Crystal; Symmetry; Method; Drude plasma frequency [eV]; √⟨v_F²⟩ [×10⁵ m/s]; ρ0λ product [×10⁻¹⁶ Ω m²]; Minimum plasma frequency [eV]; Highest plasma frequency ωp in any direction [eV]; Product of resistivity and electron mean free path along the most favourable axis [×10⁻¹⁶ Ω m²]
PdRhTe; Pnma, orthorhombic; r2SCAN meta-GGA; 3.88; 4.48; 15.6; 3.32; 4.20; 13.8